Simulation summary

| Compound | System | Theory | Remark | Energetically favored charge state with the Fermi level at the top of the valence band of amorphous Y2O3 [e] | Stable charge state at the CBM of amorphous Y2O3 [e] |
|---|---|---|---|---|---|
| vacant O site near the boundary between non-crystalline Y2O3 and non-crystalline SiO2 | 5.3 Å into the amorphous Y2O3 from interface 1, at a site bonded to 3 Y | HISS | one site in one model; shallow levels aren't counted; a lower structure may be missing | 2 | 0.00 |